When Ca5Sb2Te2 [Cmce] is calculated with r²SCAN+rVV10, the shear elastic modulus is 24 GPa and the Young modulus is 61 GPa.
We ran r²SCAN+rVV10 on Ag2CdSiTeS3 [Cm, #8] and found that its shear elastic modulus is 16 GPa and its Young modulus is 43 GPa.
When Y3PtAg2 [P-3m1] is calculated with DFT (r2SCAN), the shear elastic modulus is 33 GPa and the Young modulus is 88 GPa.
When SrW2O6 [C2/m, #12] is calculated with r²SCAN+U, the shear elastic modulus is 40 GPa and the Young modulus is 105 GPa.
We ran r²SCAN+rVV10 on MgPdZn2 [I4/mmm] and found that its shear elastic modulus is 45 GPa and its Young modulus is 120 GPa.
We ran DFT (r2SCAN) on Ba24Sr11TiO36 [P1, #1] and found that its shear elastic modulus is 39 GPa and its Young modulus is 100 GPa.
When ScSeS [P-1, #2] is calculated with r²SCAN+rVV10, the shear elastic modulus is 34 GPa and the Young modulus is 86 GPa.
When copper chromate [Cmcm, #63] is calculated with r²SCAN+U+rVV10, the shear elastic modulus is 42 GPa and the Young modulus is 108 GPa.
We ran DFT (r2SCAN) on Hf2Mo2C3 [R-3m, #166] and found that its shear elastic modulus is 132 GPa and its Young modulus is 339 GPa.
We ran DFT (r2SCAN) on Sc4Ti3O12 [R-3, #148] and found that its shear elastic modulus is 108 GPa and its Young modulus is 273 GPa.
When Zr3BiN [Cmcm, #63] is calculated with DFT (r2SCAN), the shear elastic modulus is 53 GPa and the Young modulus is 141 GPa.
We ran DFT (r2SCAN) on Na2CuAl2 [R-3m, #166] and found that its shear elastic modulus is 15 GPa and its Young modulus is 36 GPa.
When CdC4HO4N3·2H2O [P21/c, #14] is calculated with r²SCAN+rVV10, the shear elastic modulus is 11 GPa and the Young modulus is 30 GPa.
We ran r²SCAN+rVV10 on BaSnSb2 [P21/m, #11] and found that its shear elastic modulus is 22 GPa and its Young modulus is 55 GPa.
We ran DFT (r2SCAN) on Gd3Fe2Ni7 [R-3m] and found that its shear elastic modulus is 61 GPa and its Young modulus is 158 GPa.
When ThPd5Au2 [I4/mmm] is calculated with DFT (r2SCAN), the shear elastic modulus is 45 GPa and the Young modulus is 124 GPa.